Computed values

compound	symmetry	method	electronic band gap (r2SCANh hybrid meta-GGA) [eV]	minimum direct gap minus fundamental gap from r2SCANh [eV]
Fe9O10	P-1	r2SCANh	0.99	0.30